First-principles data

MnCo2Sn intermetallic [Fm-3m], germanium-on-cobalt substitution (Ge_Co), x_Ge = 25% / PBEsol (remark: doubtful: the cells may differ in a second way, such as a distortion that only some of them made, so their differences needn't come from the stated change) / electronic DOS in a window of about ±0.4 eV centered on the Fermi energy: 0.821 states/eV per atom / spin polarisation in the vicinity of the Fermi level: -17.81 % / net spin magnetic moment per cell: 8.861 Bohr magnetons / largest on-site spin moment: 3.123 Bohr magnetons
ordered Ga0.4Al0.6 [R-3m] / mBEEF / electronic DOS in a window of about ±0.4 eV centered on the Fermi energy: 0.365 states/eV per atom